PdGeS₂Se (C2/m), +1.5% biaxial strain parallel to (010) by LDA → computed Eg 0.97 eV
Ti₄Pt₂Si₃Ge (Amm2) by HSEsol → computed Eg 0.00 eV
Ag2Au6InSb (C2) by HISS → computed Eg 0.00 eV
CaPb2Hf3O9 (Cmmm) by HSE06 → computed Eg 4.28 eV
copper aluminum selenide (CuAlSe₂) (Pmn2₁) by r2SCAN → computed Eg 0.25 eV; vs lab value: CuAlSe2 (I-42d): band gap = 2.7 eV
zirconium silicon telluride (ZrSiTe), isolated sheet, uniaxial Δa/a0 = +2%, with a the shortest lattice vector by HSE03 → computed Eg 0.00 eV
carbon dioxide-III (Cmce), -1.2% uniaxial deformation along [100] by DD-r2SCANH → computed Eg 11.87 eV
Hf₂GaC (R3m), 4 GPa by SCAN+rVV10 → computed Eg 0.00 eV
C₉H₈BrNO (P1̄), 4 GPa by HSE06+D3(BJ) → computed Eg 3.88 eV
Ni2In-type strontium difluoride (P6₃/mmc), 12 GPa by HSE06 → computed Eg 8.80 eV
Te₂SeSO₈ (Cm), +1% uniaxial deformation along [010] by r2SCAN → computed Eg 3.17 eV
K₃Na₂Br₅ (I4/mmm), keeping the K₃In₂Br₅ lattice by HSEsol → computed Eg 4.91 eV
C₂₀H₂₀F₆O₄PS₁₂ (P1̄), -1.5% uniaxial deformation along [010] by HSE06+D3(BJ) → computed Eg 0.00 eV
In₇Te₁₀ (R32), +1.5% biaxial strain parallel to (0001) by mBEEF → computed Eg 1.39 eV
VNi5Cu2 (I4/mmm), -1.2% biaxial strain in the (001) plane by OFR2 → computed Eg 0.00 eV
YGaPbSi (P4/mmm) by HISS+SOC → computed Eg 0.00 eV